{"formula": "Ag2Mo5", "sg": "Fmmm", "case": "(001) in-plane biaxial strain of -1.5%", "xc": "r2SCAN", "a-axis lattice constant [Å]": 3.135, "lattice parameter b [Å]": 4.265, "lattice constant c [Å]": 33.06, "theoretical density [g/cm3]": 10.45, "mean distance to the closest neighbouring atom [Å]": 2.646, "minimum first-shell distance around Ag [Å]": 2.646}
{"formula": "Sn2GeSi", "sg": "Pmm2", "xc": "PBE+D3(BJ)", "remark": "doubtful", "density of states within about 0.2 eV of the Fermi energy [states/eV per atom]": 0.068}
{"formula": "HgCdSe2", "sg": "P-4m2", "xc": "LDA", "remark": "doubtful", "C44 [GPa]": 21.72, "Voigt-Reuss-Hill Poisson ratio ν_VRH": 0.387, "polycrystalline longitudinal sound velocity [km/s]": 3.297, "transverse wave speed cT in a polycrystalline solid [km/s]": 1.417, "θD from elastic constants [K]": 157.4}
{"formula": "Pb3GeSi6", "sg": "R3m", "xc": "PBEsol", "remark": "doubtful", "density of states within about 0.2 eV of the Fermi energy [states/eV per atom]": 0.142}
{"formula": "AgAl", "sg": "C2/m", "case": "(100) in-plane biaxial strain of +0.5%", "xc": "optB88-vdW", "density of states within about 0.2 eV of the Fermi energy [states/eV per atom]": 0.372, "average Fermi velocity [10⁵ m/s]": 9.568}
{"formula": "PbCdO2", "sg": "P4/nmm", "xc": "LDA", "remark": "doubtful", "harmonic mean of the directional hole effective masses [m_e]": 0.949}
{"formula": "Hg3Cd5Te8", "sg": "Pm", "case": "(010) in-plane biaxial strain of +1.5%", "xc": "Stillinger-Weber (force field)", "total energy per atom referenced to zero strain [meV/atom]": 3.344, "half-trace of the in-plane stress tensor (compression negative) [GPa]": 1.045}
{"formula": "ZnInGaTe4", "sg": "C2", "case": "+3% biaxial strain in the (001) plane", "xc": "WC", "volume [Å^3/atom]": 32.3}
{"formula": "Mg2SrAs2", "sg": "P-3m1", "xc": "SCAN", "volume [Å^3/atom]": 25.0}
{"formula": "Cs2Cd2Cl3Br3", "sg": "P-6m2", "xc": "PET-OMAD-S (machine-learned potential)", "volume [Å^3/atom]": 31.9}
{"formula": "Hf3S4Se2", "case": "sheet, +1.5% biaxial strain in its plane", "xc": "PET-OMAD-S+D3(BJ) (machine-learned potential)", "total energy per atom referenced to zero strain [meV/atom]": 4.204, "average in-plane stress (tensile positive) [N/m]": 1.174}
{"formula": "Sn5GeSi10", "sg": "P2", "case": "-1% biaxial strain in the (100) plane", "xc": "PET-MAD-S 1.6 (machine-learned potential)", "volume [Å^3/atom]": 24.2}
{"formula": "monoclinic HfO2", "case": "(001) in-plane biaxial strain of +2.4%", "xc": "PBE", "remark": "doubtful", "harmonic mean of the directional hole effective masses [m_e]": 2.446}
{"formula": "WHfSe2Te2", "case": "nanosheet", "xc": "LDA", "remark": "doubtful", "work function φ [eV]": 5.12}
{"formula": "CuPt-ordered AlInP2", "case": "+2.25% axial strain along [11-20] at fixed cross-section", "xc": "PET-OMat-S+D3(BJ) (machine-learned potential)", "total energy per atom referenced to zero strain [meV/atom]": 4.555, "σ_uniaxial (tensile > 0) [GPa]": 2.806}
{"formula": "TiSn3S8", "sg": "Cmmm", "case": "at 1.5 GPa", "xc": "PBEsol", "density of states within about 0.4 eV of the Fermi energy [states/eV per atom]": 0.378}